Calculated properties

InGaZnO₄ in #10, Ga_Zn center, ordered cations, ground-state configuration in each charge state by DD-r2SCAN (remark: not checked against measurements) → relaxation volume (charge +1, Fermi level at the valence band top) 0.2 Å³, relaxation volume (charge +1, Fermi level at the conduction band bottom) 3.9 Å³, slope of the formation energy with tensile biaxial strain in the (001) plane (charge +1, Fermi level at the valence band top) 100 meV/%, slope of the formation energy with tensile strain under uniaxial stress along [100] (charge +1, Fermi level at the valence band top) 27 meV/%
a-In–Ga–Zn–O with cation ratio In:Ga:Zn = 5:1:3, Zn atom (bonded to 4 O at 1.92 to 2.13 Å), melt-quench model no. 2, without defects by DFT-r2SCAN (remark: such values missed their lab check; a learned potential made the glass) → quadrupole coupling C_Q of ⁶⁷Zn 21.9 MHz, field-gradient asymmetry η 0.43
SiCl transfer from adsorbed cyclo[CH(SiCl)CHCHCHCH] to the Si-terminated C49-TiSi₂(021) surface (axes a < c < b) to leave adsorbed Cp by rev-vdW-DF2 → Si-C distance in the transition state (breaking bond) 2.43 Å, magnitude of the transition state's imaginary frequency (rigid slab) 132 cm-1, net Bader charge on the adsorbate in the transition state -0.56 e, zero-point correction to the forward barrier -0.04 eV
surface reaction MoCl₄* + SiH₃* ⟶ MoCl₃* + SiH₃Cl* on the Si-terminated tetragonal MoSi₂(112) slab by harmonic transition-state theory on optB88-vdW//rev-vdW-DF2 (remark: the same calculation in rev-vdW-DF2 missed its lab check on barriers; further bonds break past the saddle) → log10 of the forward rate constant in s⁻¹ (200 °C, per site at unit coverages) 3.0, log10 of the forward rate constant in s⁻¹ (300 °C, per site at unit coverages) 4.4, log10 of the forward rate constant in s⁻¹ (400 °C, per site at unit coverages) 5.3, log10 of the backward rate constant in s⁻¹ (300 °C, per site at unit coverages) -2.8